{"formula": "the gas-phase dissociative electron attachment e⁻ + SiH2(nPr) → SiH2 + nPr⁻", "xc": "ωB97M-V//ωB97X-D3(BJ)", "remark": "not checked against measurements", "Eth (thermochemical, 0 K) [eV]": 2.57}